Computed values

Crystal	Symmetry	Case	Theory	Remark	Result
amorphous ternary oxide containing indium and zinc in a mole ratio of 5 to 1	-	O atom (bonded to 3 In; 3.20 Å from the defect) at an O vacancy holding two H (charge 0; as two H on metals; the missing O was bonded to 3 In; nearest metals In at 2.0 Å, In at 2.3 Å, In at 2.5 Å, Zn at 2.9 Å and In at 3.4 Å)	HSE06 on r2SCAN geometries	such values missed their lab check; a learned potential made the glass	¹⁷O QCC (C_Q) 5.28 MHz
h-BN	P63/mmc	Be on B's site next to N on B's site, at the measured lattice, charge 0, Cs symmetry	r2SCAN	-	average distance between the defect N atom and 2 neighboring N atoms 1.366 Å; total spin moment m_spin 1 μ_B
hexagonal VN	P-6m2	Mo diffusion via vacancies, occupying the V lattice site, associated with a missing V atom	optB86b-vdW on r2SCAN geometries	not checked against measurements	solute–vacancy binding enthalpy at 0 K (positive when the pair is bound) 0.45 eV
OH-terminated m-HfO2(001) (7.6 bridging OH nm⁻²)	-	surface O atom (bonded to 2 Hf, and to Hf of the adsorbate; level with the adsorbate-free surface's top heavy atom) beside reacted HfCp(NMe2)3 (turned into C11H24HfN3 (with H from the slab, on Hf and O)), θ = 0.95 nm⁻²	r2SCAN on r2SCAN+rVV10 geometries	other products may be lower	Bader effective charge of oxygen in the ground state -1.30 e; QTAIM charge of O in the presence of the core hole, including the hole's charge -0.79 e